First-principles data

Compound	Space group	System	Theory	Remark	Result
zinc blende Al$_{0.75}$Sc$_{0.25}$N doped with 4.17% B on the cation sites	-	unstressed, disorder represented by a single Al$_{34}$Sc$_{12}$B$_2$N$_{48}$ quasirandom cell	HSE06 on r2SCAN+rVV10 geometries	this method missed its lab check	calculated energy band gap (counting any defect levels) 4.0 eV
one titanium atom incorporated on the nickel sublattice of NiSi at 0.5 Å below the Ni/Si-terminated (111) face	-	indexed with b < a < c, Ti off-site after relaxation	BEEF-vdW on rescaled rev-vdW-DF2 geometries	the same calculation in rev-vdW-DF2 missed its lab check on pure metals; a host atom moved far off its site; metastable, as a structure with a displaced host atom lies lower	energy to replace one nickel atom with titanium, using solid titanium and ferromagnetic solid nickel as reservoirs 0.25 eV; ΔE$_{seg}$ (this site minus the equivalent site at 4.0 Å depth) -0.80 eV
reaction Al(N(CH3)2)Cl* → Al(N(CH3)2)* + Cl* on Al-terminated θ-CuAl2(001)	-	-	optB88-vdW//rev-vdW-DF2	the same calculation in rev-vdW-DF2 missed its lab check; the surface itself rearranges	activation energy (E$_a$) relative to the adsorbed reactant state 0.81 eV
MoSi2	I4/mmm	Cu migration by the interstitial mechanism	r2SCAN meta-GGA	not checked against measurements; may not be converged with the cell's size	highest saddle-point energy along the Cu diffusion path relative to bulk Cu 6.49 eV
CH$_3$OH(a) → CH$_2$OH(a) + H(a) on the Ir(111) surface with a preadsorbed fluorine density of 13.6 atoms/nm²	-	cell cross-section 1.03 nm^2	harmonic transition-state theory on optB88-vdW//rev-vdW-DF2	the same calculation in rev-vdW-DF2 missed its lab check on clean surfaces' barriers	log10 of the forward rate coefficient in s⁻¹ at 200 °C 5.0; log10 of the forward rate coefficient in s⁻¹ at 300 °C 6.3; log10 of the forward rate coefficient in s⁻¹ at 400 °C 7.2; log10 of the reverse rate coefficient in s⁻¹ per surface site at 300 °C, for unit coverages of the reacting species 7.4
electron-impact fragmentation of AsCl$_2$Br gas into the cation AsClBr⁺ and the atomic anion Cl⁻	-	-	B2GP-PLYP-D3(BJ)//ωB97X-D3(BJ)	not checked against measurements	0 K thermochemical threshold energy 8.04 eV
Cu$_2$O(100) with 5.6 bridging OH per 100 Å² (model for the native oxide on copper)	-	reaction OH* + BuSH → SBu* + H2O (BuSH = butanethiol), simulation cell cross-section 1.43 nm²	HSE06-D3(BJ)//r2SCAN+rVV10	r2SCAN+rVV10 missed its lab check on barriers	E$_a$ from the adsorbed state 0.65 eV; transition-state energy relative to the separated reactants -0.21 eV
CCCHCHCCC/Ru(0001)	-	-	optB88-vdW//rev-vdW-DF2	the same calculation in rev-vdW-DF2 missed its lab check	formation energy referenced to gas-phase CH$_4$ and H$_2$ 8.36 eV
single hydrogen atom at an oxygen vacancy site in amorphous In-Ga-Zn oxide, cation ratio In:Ga:Zn = 1:4:1	-	q = +1, H–Ga = 1.60 and 2.09 Å, nearest O at 2.40 Å from H	r2SCAN meta-GGA	a learned potential made the glass; this method's wavenumbers just missed their lab check	frequency of the highest harmonic H mode 1729 cm-1; H Bader charge -0.46 e
hydroxylated SiO$_2$(101) in the α-cristobalite phase with 4.9 single (Q³) silanol sites per nm²	-	reaction O-H* + MoCl5 → O-MoCl4* + HCl, simulation cell cross-section 1.63 nm²	r2SCAN+rVV10	-	d$_{TS}$(H–Cl) of the bond formed in the reaction 1.49 angstrom; d$_{TS}$(Mo–O) of the bond formed in the reaction 1.85 angstrom; O–H separation at the saddle point for the bond that breaks 1.30 angstrom; Mo–Cl separation at the saddle point for the bond that breaks 2.57 angstrom; TS imaginary frequency (lower bound) 180 cm-1; zero-point vibrational energy (ZPVE) correction to the transition-state energy vs separated reactants -0.10 eV
free-standing (001)-oriented anatase TiO$_2$ film (I41/amd, 6 cation layers thick)	-	2×2 slab, +2 O (as peroxide) per surface per 57 Å² cell	r2SCAN+rVV10	not checked against measurements; the k-mesh can miss a band edge	energy from the valence band maximum to the vacuum level (average of both surfaces) 6.85 eV; electron affinity referenced to the mean vacuum level of the two surfaces 5.25 eV; calculated energy band gap (counting any surface states) 1.6 eV
surface dissociation step AlClF* + * → AlCl* + F* on Al/Ni-terminated NiAl(110)	-	-	RPBE//rev-vdW-DF2	this method puts whole depositions too far uphill	reaction energy with each species adsorbed separately 0.68 eV
ring-closed CH$_2$CH$_2$CH$_2$CH$_2$CH$_2$ adsorbed on the silicon-terminated (111) face of CoSi$_2$	-	-	rev-vdW-DF2	this method missed its lab check	adsorption energy E$_{ads}$ (negative = bound) -0.40 eV; formation energy referenced to gas-phase CH$_4$ and H$_2$ 3.06 eV
isolated neutral F–Ar diatomic system	-	lowest state found, classical two-body scattering using the repulsive portion of V(R), COM collision energy	scalar-relativistic ωB97M-V	not checked against measurements	cross section for momentum transfer at an energy of 100 eV 2.17 Å²; cross section for momentum transfer at an energy of 300 eV 1.27 Å²; cross section for momentum transfer at an energy of 1000 eV 0.576 Å²; cross section for momentum transfer at an energy of 3000 eV 0.228 Å²
InGaZnO$_4$ (space group R3m) doped with 3.1×10²¹ cm⁻³ Nb on 25% of the Zn sites	-	periodically doped crystal, Ga and Zn segregated by layer, neutral dopants, cell held at the pristine r2SCAN size and shape, no spin-orbit interaction	r2SCAN meta-GGA	the same calculation in HSE06 missed its lab check	m*$_{opt}$ ∥ c (undoped host, rigid bands, same n) 1.01 mₑ; m*$_{opt}$ ⊥ c (undoped host, rigid bands, same n) 0.561 mₑ
clean TiSi$_2$(001) with the C54 structure	-	reaction Ru(EtCp)(NC4H4) → C11H12NRu* + H* (by C-H scission; Ru(EtCp)(NC4H4) = (ethylcyclopentadienyl)(pyrrolyl)ruthenium), lateral cell area 1.57 nm², under 10 Pa of gas	transition-state theory on optB88-vdW//r2SCAN+rVV10	r2SCAN+rVV10 missed its lab check on sticking probabilities; assumes that the H is carried off; its electronic state is in doubt; other bonds change too; the adsorbed molecule has a nearly broken bond; the slab has a lower form	log10 of the net turnover frequency in s⁻¹ at 150 °C, neglecting competing reactions 2.4; log10 of the net turnover frequency in s⁻¹ at 250 °C, neglecting competing reactions 4.0; log10 of the net turnover frequency in s⁻¹ at 350 °C, neglecting competing reactions 4.1; log10 of the net turnover frequency in s⁻¹ at 450 °C, neglecting competing reactions 4.1